Computed values

formula & system & functional & remark & adsorption energy before reaction (negative if bound) [eV] & reaction energy (from the separated reactants to the product) [eV] & reaction energy (from the separated reactants to the product, at the best site found) [eV] \\
\hline
dimerized Si(100)-(2×1) with one terminal Si-F bond per dimer atom & etch step (*Si)2SiF2 + H2O(g) → (*Si)SiF2(OH) + *SiH (H2O breaking the Si-Si back bond; once the site has reacted with 1 F2), cell area 1.18 nm² & HSE06-D3(BJ)//r2SCAN+rVV10 & not checked against measurements & -0.45 & -0.88 & -0.91 \\